r²SCAN+rVV10//rev-vdW-DF2 predicts that dissociation of adsorbed SiHI2 into SiI2* and H* on the Ru/Si-terminated (110) surface of CsCl-type RuSi at an extra Si precoverage of 10.3 nm⁻² (lateral cell area: 0.97 nm²) (remark: not checked against measurements) has a reaction energy with each species adsorbed separately of -0.87 eV.

RPBE//r²SCAN+rVV10 gives the etch step *TiBr + *Br → TiBr2(g) (the Ti is an adatom, and takes Br from the terrace) on Ti(0001) with a terrace Br coverage of 0.8 nm⁻² (A = 1.19 nm² per surface cell) (remark: not checked against measurements; its electronic state is in doubt; other bonds change too; r2SCAN+rVV10's magnetism here may be an artefact; the open-shell product is less sure) a reaction energy including product desorption of 3.70 eV, an energy of the desorbed gaseous product relative to its adsorbed state of 3.68 eV and a desorption energy of the gaseous product relative to its most stable adsorbed state found of 3.76 eV.

RPBE//rev-vdW-DF2 predicts that the elementary step CHCHN* → HCN* + CH* over (Ni,Si)-terminated NiSi(010) indexed with b < a < c (remark: not checked against measurements) has a reaction energy with each species adsorbed separately of 0.15 eV.

optB88-vdW//rev-vdW-DF2 gives the reaction SiCH3* → CH3* + Si* on Al/Cu-terminated θ-CuAl2(101) (remark: not checked against measurements) a reaction energy with each species adsorbed separately of 0.04 eV.

RPBE//rev-vdW-DF2 predicts that the reaction Al(iPr-amd)(CH3)* → Al(CH3)* + iPr-amd* on Co(0001) (iPr-amd: N,N'-diisopropylacetamidinate) (remark: this method puts whole depositions too far uphill) has a reaction energy with each species adsorbed separately of 0.46 eV.

r²SCAN+rVV10//rev-vdW-DF2 gives the reaction Pt(MeCp)(CH3)3* + O* → Pt(cyclo[C(CH2)CHCHCHCH])(CH3)3* + OH* on Pt(111) (remark: this method puts whole depositions too far uphill; an adsorbate's ring lies on the surface, and has nearly left its metal) a reaction energy with each species adsorbed separately of -1.53 eV.

rev-vdW-DF2 predicts that the reaction Al(N(CH3)2)2(Cp)* → Al(N(CH3)2)2* + (Cp)* on Al/Cu-terminated η2-CuAl(001) (axes b < c < a) (remark: this method puts whole depositions too far uphill; an adsorbate's ring lies on the surface, and has nearly left its metal) has a reaction energy with each species adsorbed separately of -0.32 eV.

rev-vdW-DF2 gives the elementary step HCHO* → HCO* + H* over Ru(0001) in the presence of 1.3 adsorbed PhEt molecules per nm² (1.59 nm² cell, PhEt: ethylbenzene) (remark: not checked against measurements; an adsorbed state may be short-lived) a reaction energy with each species adsorbed separately of -0.44 eV.

optB88-vdW//rev-vdW-DF2 gives the reaction SiF4* → SiF3* + F* on Si-terminated HfSi(210) (axes b < c < a) (remark: not checked against measurements) a reaction energy with each species adsorbed separately of -1.04 eV.

ωB97M-V//r²SCAN+rVV10 gives the reaction O-H* + Ti(NMe2)4 → O-Ti(NMe2)3* + HNMe2 (first ligand exchange) on hydroxylated bixbyite Y2O3(111) with 3.1×10¹⁴ cm⁻² bridging OH groups (lateral cell area of 1.94 nm²) (remark: not checked against measurements) an energy of the separated products relative to the separated reactants of -1.90 eV, a reaction energy from separated reactants to adsorbed products, before desorption of -2.56 eV and an energy needed to release the adsorbed product into the gas phase of 0.66 eV.

RPBE//r²SCAN+rVV10 predicts that the ligand transfer F* + TaCl5 → Cl* + TaFCl4, which hands Cl to a top Al atom (originally bonded to 3 O and 3 F) on fluorinated α-Al2O3 (0001) surface with an F coverage of 15.3 nm⁻² (A = 1.37 nm² per surface cell) (remark: not checked against measurements; a surface atom is also pulled from its site) has a reaction energy from the separated reactants to the adsorbed products, before desorption of 2.20 eV.

RPBE//rev-vdW-DF2 gives the reaction Ni(CH3CH(CH2)CH3)(tmeda)Cl* → Ni(tmeda)Cl* + CH3CH(CH2)CH3* on Al-terminated NiAl(100) (tmeda: tetramethylethylenediamine) (remark: this method puts whole depositions too far uphill) a reaction energy with each species adsorbed separately of -3.21 eV.

r²SCAN+rVV10//rev-vdW-DF2 predicts that the reaction Hf(N(CH3)2)3(Cp)* + H* → Hf(N(CH3)2)3* + CpH* on Hf/N-terminated HfN(100) (remark: this method puts whole depositions too far uphill) has a reaction energy with each species adsorbed separately of -0.41 eV.

optB88-vdW//rev-vdW-DF2 predicts that the reaction SiHCl3* → SiHCl2* + Cl* on Si-terminated PtSi(011) (axes b < a < c) precovered with 17.7 Pt per nm² (1.58 nm² cell) (remark: not checked against measurements; an adsorbed state may be short-lived; it may split as it lands) has a reaction energy with each species adsorbed separately of -0.79 eV.

r²SCAN+rVV10 predicts that the etch step *RuCl3 + *Cl → RuCl4(g) (the Ru is an adatom, and takes Cl from the terrace) on RuAl(110) surface carrying 1.0 Cl atoms per nm² on its terrace (A = 1.00 nm² per surface cell) (remark: not checked against measurements; a structure isn't fully relaxed; r2SCAN+rVV10's magnetism here may be an artefact; the open-shell product is less sure) has a reaction energy including product desorption of 5.92 eV and a desorption energy of the gaseous product relative to its most stable adsorbed state found of 6.32 eV.

ωB97M-V//r²SCAN+rVV10 predicts that the reaction Si2Cl6 → SiCl3* + SiCl3* (dissociative adsorption; SiCl3 = trichlorosilyl) on MgO(100) clean surface (lateral cell area of 1.41 nm²) (remark: not checked against measurements) has an energy of reaction, from isolated reactants to product of -1.72 eV.

r²SCAN on r²SCAN+rVV10 geometries gives the reaction Si-O + HBr → Si-Br + H-O of one molecule with one Si-O bond in amorphous SiO2 with one OH group to six Si (modelled as Si36O75H6) (lowest found in a search over such bonds) (remark: the same calculation in r2SCAN+rVV10 missed its lab check on reaction energies; the glass is a bond-switching model) an energy of the product minus that of the free molecule plus the empty glass of 0.20 eV.

r²SCAN+rVV10 predicts that the etch step *AlF2 + *N + HF(g) + HF(g) → *AlF2-F + *N-H + HF(g), where F is shared with Al (HF splitting its H-F bond over AlF2 and N, with a second HF as the proton's relay) on AlN(0001) with 3/4 ML F, relative to top-layer Al (1.00 nm² slab model) (remark: not checked against measurements; other bonds change too; the polar slab has an unscreened field) has a ΔE_rxn with reactants and products at infinite separation of -1.56 eV.

rev-vdW-DF2 predicts that the reaction Rh(acac)3* → Rh(acac)2* + acac* on Rh(100) (acac: acetylacetonate) (remark: this method puts whole depositions too far uphill) has a reaction energy with each species adsorbed separately of -1.78 eV.

RPBE//rev-vdW-DF2 gives the reaction CH2CH* → CH2* + CH* on Ir(100) (remark: not checked against measurements) a reaction energy with each species adsorbed separately of -0.47 eV.

RPBE//rev-vdW-DF2 predicts that the reaction SiH2Cl2* → SiH2Cl* + Cl* on Si-terminated TaSi2(10-12) precovered with 3.9 N(CH3)2 per nm² (1.53 nm² cell) (remark: not checked against measurements; an adsorbed state may be short-lived; it may split as it lands; the layer rearranges into a higher form than its reference, and a lower one may exist) has a reaction energy with each species adsorbed separately of 0.64 eV.

rev-vdW-DF2 gives the reaction HI* → H* + I* on Si-terminated MnP-type RhSi(011) (axes b < a < c) precovered with 8.8 I per nm² (lateral cell area: 1.58 nm²) (remark: not checked against measurements; the layer rearranges into a higher form than its reference, and a lower one may exist) a reaction energy with each species adsorbed separately of 0.01 eV.

HSE06-D3(BJ)//r²SCAN+rVV10 predicts that the etch step (*N)3SiF + HF(g) + HF(g) → (*N)2SiF2 + *NH + HF(g) (HF breaking the Si-N back bond, with a second HF as the proton's relay) on Si3N4 (amorphous, surface NH2: 4.3 nm⁻², surface NH: 4.3 nm⁻²) (at the Si atom initially bonded to one F (1.61 Å) and three N (1.74, 1.74, 1.75 Å), 1.74 Å bond cleaved, 1.16 nm² surface cell) (remark: not checked against measurements; its edge-sharing tetrahedra may be unusually reactive; one patch of a glass that a learned potential made; one site of one small amorphous model; the surface is metastable, as it has a lower form) has a ΔE_rxn with reactants and products at infinite separation of -1.06 eV, a reaction energy from separated reactants to adsorbed products of -1.45 eV and an energy required to desorb the volatile reaction product of 0.39 eV.

optB88-vdW//rev-vdW-DF2 predicts that bond cleavage in adsorbed SiIN(C(CH3)(NCH(CH3)2))(CH(CH3)2) yielding the adsorbates SiN(C(CH3)(NCH(CH3)2))(CH(CH3)2) and I on CoSi2(110) with mixed Co/Si termination (remark: not checked against measurements) has a reaction energy with each species adsorbed separately of -0.80 eV.